Calculated properties

hydroxylated α-Al2O3(1-102), with 4.1 terminal OH and 4.1 bridging OH per nm², after adsorbing 1.6 HF per nm², 1.22 nm² cell by r2SCAN+rVV10 (remark: from a provisional projection; the starting surface has a lower form) -> mean F-Al ICOHP (added F bonded to 1 Al) -6.55 eV, mean F-Al bond order ICOBI (added F bonded to 1 Al) 0.47